Calculations on HfTiS4 (space group P-3m1) (+1.2% biaxial strain in the (0001) plane) with PBEsol on HSE06 bands+SOC (remark: doubtful) yield a mean mobility of holes parallel to the strained plane at 300 K of 14.11 cm²/Vs.
Calculations on ScInAl2N4 (space group R-3m) with PBEsol on HSE06 bands+SOC yield a mean mobility of holes parallel to the strained plane at 300 K of 52.53 cm²/Vs.